Computed values

* CoFe3Ti4 (Im-3m): DFT-PBEsol net spin moment 0.09 μB/atom
* 2H-tungsten(IV) telluride: LDA (VWN) electron effective mass 0.42 m₀
* SnGe (F-43m), Bi substituting for Sn, 1 in 16: DFT (LDA) DOS within ~0.4 eV of E_F 0.140 states/eV per atom
* Al12P9Sb2As (Cm), neutral missing phosphorus atom (site 4 of 6), 24 atoms per supercell, pure elements as reference: DFT-r2SCAN defect formation energy 4.61 eV
* Al3Ga3In2N8 (Pm), aluminum-site germanium (site 2 of 3), 1 of 6 replaced: PET-OMat-S (machine-learned potential) energy of substitution 2.98 eV
* rock-salt ScS (Fm-3m): BLYP DOS within ~0.2 eV of E_F 0.606 states/eV per atom, average Fermi velocity 6.494 10⁵ m/s
* orthorhombic potassium metaniobate, neutral lithium interstitial defect, 30 atoms per supercell, pure elements as reference: rSCAN (remark: doubtful: it includes the strain energy of another functional's geometry) defect formation energy -0.48 eV
* B-ditantalum pentoxide: DFT (LDA) calculated width of the largest electronic gap close to E_F 3.061 eV, calculated ε(lowest unoccupied) − ε(highest occupied) 3.061 eV [expt.: Ta2O5 (phase not stated): band gap 3.9 eV]
* HfSTe (C2/m): DFT (LDA) DOS within ~0.2 eV of E_F 0.172 states/eV per atom
* Fe3Co2Al (P4/mmm): DFT-PBEsol calculated VBM–CBM gap 0.00 eV
* SnGeSe3S (P1): PBE+D3(BJ) (remark: doubtful: it includes the strain energy of another functional's geometry) heat of formation -0.29 eV/atom
* AlSe (aluminium monoselenide) (P-6m2), selenium-site phosphorus (site 2 of 2), 1 of 16 replaced: r2SCAN+rVV10 (remark: doubtful: it includes the strain energy of another functional's geometry) energy of substitution 1.73 eV
* MgRbBO3 (P63/mmc), boron-site germanium, 1 of 6 replaced: TPSS calculated width of the largest electronic gap close to E_F 2.427 eV, calculated ε(lowest unoccupied) − ε(highest occupied) 1.177 eV
* rhombohedral dibismuth triselenide (R-3m), freestanding sheet, 1L: DFT (LDA) heat of formation -0.32 eV/atom
* TiHf2C3 (P-3m1), titanium-site manganese, 1 of 4 replaced: DFT-PBE DOS within ~0.4 eV of E_F 0.166 states/eV per atom, spin polarization near the Fermi level -3.49 %, total magnetization of the cell 2.67 μB, largest single-site spin moment (m_max) 2.372 μB
* ScZrGa2Ge2 (Amm2), neutral Ga vacancy (site 1 of 2), 36-atom cell: DFT-r2SCAN average outward displacement of the defect's nearest neighbors -0.052 Å, displacement d_max of the most displaced host atom 0.137 Å